Computed values

Compound	Space group	System	Method	Remark	Volume [Å³/atom]
K3Cl2Br	P-3m1	-	GGA-PBEsol	-	32
Fe3Ru4Si	I4/mmm, #139	-	PET-OMat-S (machine-learned potential)	-	13
Hg2Zn3S5	R3m, #160	-	r²SCAN	-	22
La2Ru2SnSi	P4mm, #99	-	HSE	-	23
BaSr2FeO5	Immm, #71	ISPIN = 1	GGA-PBEsol	-	14
HgZnSeTe	C2, #5	P1 chemical order, 67% hetero-pairs	r²SCAN	-	29
MnAuNiAl	Pmmm, #47	-	PET-OMat-S (machine-learned potential)	not the ground state	14
NbPt7	Fm-3m, #225	-	TM	-	15
Ba2Sr2Zn	I4/mmm	-	GGA-PBEsol	-	45
ScRuZn5	P4/mmm, #123	(001)-plane biaxial strain: +1.2%	GGA-PBEsol	-	16
VNO2F6	Cmmm, #65	at a pressure of 1 GPa	DFT-LDA	-	10
TiMnTe4	C2/m, #12	at a pressure of 2 GPa	rev-vdW-DF2	-	25